TaHfN (P4/nmm, No. 129) by PBEsol => V/N 14.2 Å3/atom